{"compound": "FeSc₃C₄", "space_group": "Immm", "system": "(0 1 0) surface, 10.8-Å-thick slab", "method": "DFT-PBEsol", "specific surface energy [J m-2]": 2.6}